Simulation summary

amorphous Ga-Zn oxide (Ga:Zn = 1:5), O atom (bonded to 1 Ga and 2 Zn at 1.84 to 1.94 Å), defect-free, quenched sample 3
functional: r²SCAN
remark: such values missed their lab check; a learned potential made the glass; the sign means little, as η is near 1
C_Q (e²qQ/h) of ¹⁷O: -4.35 MHz
quadrupolar asymmetry: 0.96

cubic aluminum antimonide (AlSb) [F-43m], [100] tensile deformation with full transverse and shear relaxation
functional: r²SCAN
minimum acoustic wave modulus ρv_min² (27.5% strain in tension): 2.8 GPa

bare Si(001)-2×1, band of the scissor of BH2 bonded to Si and Sn (one mode per cell) at the reacting site after the step BH3(g) → BH2* + H* (at the two atoms of one dimer (bare Si and bare Sn)), cell area 2.4 nm²
functional: GGA-PBEsol
remark: the product may have lower forms
harmonic frequency: 1002 1/cm

amorphous Ga-Zn oxide (Ga:Zn = 1:2), O atom (bonded to 2 Ga and 1 Zn; to 2 Ga and 2 Zn without the defect; 2.67 Å from the defect) at interstitial H (charge -1; as a hydroxyl; nearest metals Zn at 2.5 Å, Zn at 2.6 Å, Ga at 2.7 Å, Zn at 2.7 Å and Ga at 2.7 Å)
functional: r²SCAN
remark: not checked against measurements; a learned potential made the glass; metals trap two of the electrons, and in HSE06 such forms are almost never as stable as charge +1; includes a lasting rearrangement of the glass; without the cell's charged background, about 0.2 eV higher per unit of positive charge; with the core hole its sign may differ
O 1s binding energy shift without final-state effects, relative to the O average in the defect-free film: 0.33 eV
initial-state chemical shift of the O 1s XPS binding energy from the same atom's defect-free value: -0.90 eV

1L Ga2Se2Te (α-In2Se3 prototype, bottom→top Se-Ga-Te-Ga-Se), in a form with sixfold metals and the middle anion off-centre, on its own relaxed lattice
functional: LDA
remark: not checked against measurements; rough, as the gap is nearly or fully closed; the gap closes away from the polar form, so it's sensitive to the k-mesh; the polar form is unstable
total energy referenced to the polar state: -20.06 meV per 5-atom cell

β-gallium oxide [C2/m], Li_Ga-C_O, charge +2, at a 6-fold site of Ga, 3-fold site of O and a 4-fold site of O, C1 symmetry, local vibrational mode: the highest of 3, mainly a stretch of O-C
functional: PBEsol at r²SCAN's lattice
remark: its lab check passed, but had no case like this; the structure may be metastable in r2SCAN
harmonic vibrational frequency: 1353 1/cm

substitutionally doped TiO2 (α-PbO2 prototype, 16 formula units) with Ga occupying 1 of the Ti sites and Cl occupying 1 of the O sites, relaxed to zero stress, lowest-energy configuration sampled, SG P1
functional: r²SCAN+rVV10
remark: not checked against measurements; the α-PbO2-type cell's phonons weren't tested
average length of the bonds to titanium: 1.937 Å
effective CN of Ti atoms: 5.3
average length of the bonds to gallium: 1.967 Å
effective CN of Ga atoms: 5.5

amorphous In-Ga-O with In:Ga = 1:1, In atom (bonded to 5 O; to 6 O without the defect; 1.89 Å from the defect) at an O vacancy (charge 0; the missing O was bonded to 2 In and 2 Ga; nearest metals Ga at 1.3 Å, In at 1.9 Å, In at 2.2 Å, Ga at 2.6 Å and Ga at 3.6 Å)
functional: r²SCAN
remark: such values missed their lab check, which had only other elements; a learned potential made the glass
¹¹⁵In nuclear quadrupole coupling constant (C_Q): 219 MHz
quadrupolar asymmetry: 0.81

clean GaAs(110) surface, N atom (in N2, which has no bond to the surface; bonded to N; one of 2 alike) of reacted N2O (split into N2 (with no bond to the surface) and O (on Ga)), θ = 0.74 nm⁻²
functional: r²SCAN+rVV10
remark: other products may be lower
length of the N–N bond: 1.09 Å
z − z(top heavy atom of the adsorbate-free surface): 1.5 Å

zircon-type ZrSiO4, H_i-Al_Si, charge -1, spin 1/2, about C1 symmetry, nucleus: Si with 4 O at 1.62 to 1.63 Å, 2.98 Å from the atom with the most spin
functional: PBEsol on HSE06 geometries
remark: this charge is never the stable one
Voronoi atomic spin population ρ: 0.001 electrons

the reaction Hf(NH2)CpCl3* + H* → Hf(NH2)CpCl2* + HCl* on Hf/N-terminated HfN(100)
functional: rev-vdW-DF2
remark: this method missed its lab check; a reactant or product has no intact minimum
activation energy relative to the separately adsorbed reactants: 3.46 eV

amorphous In-Ga-Zn oxide (In:Ga:Zn = 2:3:1), O atom (bonded to 1 In, 1 Ga and 1 Zn; 2.93 Å from the defect) at interstitial H (charge -1; as a hydroxyl; nearest metals Ga at 2.3 Å, Ga at 2.4 Å, In at 2.7 Å, In at 2.8 Å and In at 3.0 Å)
functional: HSE06 on r²SCAN geometries
remark: such values missed their lab check; a learned potential made the glass; metals trap two of the electrons, and in HSE06 such forms are almost never as stable as charge +1; includes a lasting rearrangement of the glass
C_Q (e²qQ/h) of ¹⁷O: 5.17 MHz

wurtzite AlN(0001) sandwiched between short-circuited Ru(0001) electrodes, 8 cation planes thick, hcp Ru strained to fit the film, abrupt single-domain model, with 2/3 N added for each outermost cation at its top interface, polarized toward the top interface, at the interface that the polarization points away from
functional: r²SCAN+rVV10
remark: not checked against measurements
2D density of N(film)···Ru(electrode) close contacts: 12.0 per nm²
minimum N(film)–Ru(electrode) interatomic distance d_min: 2.19 Å
average N–Ru contact length (N in the film, Ru in the electrode): 2.20 Å
2D density of Al(film)···Ru(electrode) close contacts: 16.0 per nm²
minimum Al(film)–Ru(electrode) interatomic distance d_min: 2.83 Å
average Al–Ru contact length (Al in the film, Ru in the electrode): 2.92 Å

3C-silicon carbide, Rh_Si, M_tot = 0 μ_B at q = +1, M_tot = 1 μ_B at q = 0
functional: r²SCAN
remark: such values missed their lab check
luminescence band width at 0 K for capture of a hole by the defect with charge 0: 0.34 eV

Ta(CH3)3(NH)Cl2* decomposition to Ta(CH3)2(NH)Cl2* and CH3* over the N-terminated (10-11) facet of epsilon-TaN
functional: optB88-vdW//rev-vdW-DF2
remark: the same calculation in rev-vdW-DF2 missed its lab check
reaction barrier measured from the adsorbed reactant: 0.10 eV

clean Mo(110) surface, Si atom (in C4H11NSi; bonded to 2 H and N, and to 3 Mo of the surface) of reacted SiH3(NEt2) (split into C4H11NSi (on Mo) and 2 × H (on Mo)), θ = 0.89 nm⁻²
functional: PBEsol ΔSCF on r²SCAN+rVV10 geometries
remark: its lab check passed, but had no case like this; other products may be lower
E_B(Si 2p3/2) (E_F = 0, calibrated to one experimental line): 100.14 eV